{"compound": "Mg6Zn2CN", "space_group": "P4/mmm, no. 123", "method": "DFT (PBE)", "calculated density [g/cm³]": 3.048, "average nearest-neighbor distance ⟨dNN⟩ [Å]": 2.339, "lattice parameter along the a axis [Å]": 4.351, "unit-cell edge length c [Å]": 8.709, "average distance from the C site to its 6 nearest neighbors [Å]": 2.186}
{"compound": "Nb4CP3", "space_group": "Pmmm, no. 47", "method": "DFT (PBEsol)", "D(E) averaged from about 0.2 eV below to about 0.2 eV above EF [states/eV per atom]": 0.572}